Ba2SrSn2Sb4 (C2/m), Si substituting for Sb (7-fold site), 1 in 16 by DFT (PBEsol) => density of states within about 0.4 eV of the Fermi level 0.342 states/eV per atom
Ag<sub>2</sub>SbF<sub>8</sub> (001) (C2/m, #12), 8.8 Å thick film by HSE06 hybrid DFT => electron affinity 7.51 eV
Ti<sub>15</sub>Te<sub>10</sub>Br<sub>2</sub> (Cm, #8), close dopant pair by DFT-LDA => density of states within about 0.4 eV of the Fermi level 0.833 states/eV per atom
HfMo2 (Fd-3m), neutral Mo vacancy, 24-atom cell by DFT (PBEsol) => density of states within about 0.4 eV of the Fermi level 0.792 states/eV per atom
Al<sub>4</sub>BN<sub>4</sub>P (Cm, #8) by TM (remark: doubtful: it includes the strain energy of another functional's geometry) => energy of mixing from B5N4P and Al5N4P in the Imm2 structure 168.2 meV/atom
MgPd<sub>3</sub>P (P2<sub>1</sub>/m, #11) by r2SCAN meta-GGA => volume 15.6 Å³ per atom
LiSrBi (100) (Pnma, #62), 16.2 Å thick film by r2SCAN+D4 => ionization energy 3.79 eV
Ba<sub>3</sub>Ga<sub>4</sub>Si<sub>2</sub> (C2/m, #12), neutral Ga-site vacancy (next to 1 Ga and 2 Si), supercell size: 27 atoms, reference: pure elements by BEEF-vdW (remark: doubtful: it includes the strain energy of another functional's geometry) => formation energy 1.57 eV
BaSc<sub>2</sub>O<sub>4</sub> (I4<sub>1</sub>/amd, #141) by DFT-LDA => theoretical widest gap near the Fermi level 3.013 eV, theoretical gap between filled and empty levels 3.013 eV
PtPdCu2 (Fm-3m), (110) surface, 8.4 Å film by r2SCAN meta-GGA (remark: doubtful) => density of states within about 0.2 eV of the Fermi level 1.354 states/eV per atom
PoGa2Se4 (I4/m), (100) surface, 7.5 Å film by r2SCAN meta-GGA => electron affinity 4.19 eV
W<sub>6</sub>IrCo (Pm-3, #200) by DFT (PBEsol) => density of states within about 0.4 eV of the Fermi level 1.083 states/eV per atom, spin polarisation near the Fermi level -3.27 %, largest spin moment on one atom 0.472 μB
Pt<sub>7</sub>Pd (Fm-3m, #225), Au dopant on a Pt site (next to 12 Pt), substituted fraction x = 1/28 by r2SCAN+SOC => substitution energy 0.31 eV
TaW<sub>2</sub>Mo (P4/mmm, #123) by PBEsol+SOC => density of states within about 0.4 eV of the Fermi level 0.435 states/eV per atom
MgVO<sub>3</sub> (Cmcm, #63) by LDA+U => largest spin moment on one atom 0.742 μB
BaMg4Ge3 (P4/mmm), neutral Mg vacancy, 32-atom cell, from the pure elements by BEEF-vdW (remark: doubtful: it includes the strain energy of another functional's geometry) => formation energy 1.03 eV
ilmenite-type lithium niobate (R-3, #148), Ba dopant on a Nb site, substituted fraction x = 1/8 by DFT (PBEsol) => net spin moment of the cell 3 μB, largest spin moment on one atom 0.494 μB
Sr<sub>6</sub>SiSn<sub>2</sub> (10-10) (P-62m, #189), 22.4 Å thick film by DFT-LDA (remark: doubtful: it includes the strain energy of another functional's geometry) => surface energy 0.87 J/m²
IrCoGe<sub>2</sub> (Fm-3m, #225) by PET-OMat-S (machine-learned potential) => formation energy -0.01 eV per atom
Ta<sub>4</sub>Pt<sub>5</sub>Zn (P4/mmm, #123), Pd dopant on a Pt site (site 1 of 3), 10% Pd doping by vdW-DF2 => density of states within about 0.4 eV of the Fermi level 0.531 states/eV per atom
Sc<sub>2</sub>N (P6<sub>3</sub>mc, #186) by PET-OMAD-S (machine-learned potential) => lowest optical phonon at the zone centre (negative if imaginary) -41.07 cm⁻¹
Cs<sub>2</sub>SiH<sub>2</sub>F<sub>4</sub> (010) (C2/m, #12), 11.8 Å thick film by r2SCAN-L => ionization energy 5.54 eV
TaPtS<sub>2</sub>Se<sub>2</sub> (P3m1, #156), neutral Ta-site vacancy, supercell size: 24 atoms, reference: pure elements by MACE-MPA-0 (machine-learned potential) (remark: doubtful: it includes the strain energy of another functional's geometry) => formation energy 2.94 eV
Rb<sub>3</sub>OI (P6<sub>3</sub>/mmc, #194), neutral Rb-site vacancy, 30 atoms per supercell by r2SCAN meta-GGA => mean outward shift of the defect site's first shell of neighbours 0.218 Å, largest shift of a host atom 0.275 Å
Na<sub>3</sub>InP<sub>2</sub> (P2<sub>1</sub>/c, #14), Sn dopant on an In site (site 1 of 2), substituted fraction x = 1/8 by rSCAN (remark: doubtful: it includes the strain energy of another functional's geometry) => substitution energy 1.04 eV
B<sub>2</sub>PAs (110) (I-42d, #122), 9.8 Å thick film by HISS => theoretical smallest direct gap 2.389 eV
In<sub>2</sub>Al<sub>4</sub>P<sub>5</sub>As (P3m1, #156) by BEEF-vdW => elastic constant C13 34.00 GPa, elastic constant C33 152.1 GPa, elastic constant C44 32.15 GPa, Poisson's ratio (Hill average) 0.266, Vickers hardness (empirical estimate) 5.941 GPa
V<sub>3</sub>Mo<sub>4</sub> (I4/mmm, #139) by DFT (PBEsol) => bulk modulus 249 GPa
potassium pentafluoromanganate(III) (P4/mmm, #123) by optB88-vdW+U+SOC (remark: not the ground state) => theoretical band gap 1.60 eV
LaYCu<sub>2</sub>Si<sub>2</sub> (11-20) (P-3m1, #164), 4.1 Å thick film by r2SCAN meta-GGA (remark: doubtful: the cells may differ in a second way, such as a distortion that only some of them made, so their differences needn't come from the stated change) => density of states within about 0.2 eV of the Fermi level 0.466 states/eV per atom
Sc<sub>2</sub>Zr<sub>3</sub>N<sub>4</sub> (P-3m1, #164), In dopant on a Sc site, substituted fraction x = 1/8 by r2SCAN meta-GGA => density of states within about 0.4 eV of the Fermi level 0.336 states/eV per atom
FePt2Ni (P4/mmm), Cd substituting for Ni, 25% Cd by HSEsol => density of states within about 0.4 eV of the Fermi level 0.315 states/eV per atom, spin polarisation near the Fermi level -40.31 %, net spin moment of the cell 20.75 μB, largest spin moment on one atom 3.720 μB